DFT (LDA) gives K2Ba2SbBi (P4mm) (remark: without LO-TO splitting) a maximum zone-center phonon frequency (no LO-TO splitting) of 125 cm^-1.
DFT (r2SCAN) gives AcLaTl2Te3Se (C2/m) (biaxial ε∥ = -1%, (001) plane) an average volume per atom of 37.8 Å³ per atom.
LDA+SOC predicts that TaCo (P4/mmm) has an electronic DOS in a window of about ±0.2 eV centered on the Fermi energy of 1.029 states/eV per atom.
DFT (PBEsol) gives KTiTe2 (R3m) (at the lattice parameters of KZrTe2) a c12 of 13.08 GPa, a c13 of 16.29 GPa, a c33 of 56.33 GPa, a c44 of 15.99 GPa, a maximum local spin moment of 0.896 Bohr magnetons and a Poisson's ratio νH in the Hill approximation of 0.240.